Sr₂TaPt₇P₃ (space group I4̄m2, #119) by r2SCAN meta-GGA -> formation energy -0.9 eV/atom
Pt₆ZnAl (space group P4/mmm, #123) by r2SCAN meta-GGA -> formation energy -0.5 eV/atom
Cs3PoF8 (space group I-42m) by r2SCAN meta-GGA -> formation energy -2.6 eV/atom
Rb₃Li₂UBr₉ (space group P3̄m1, #164) by r2SCAN+U -> formation energy -1.8 eV/atom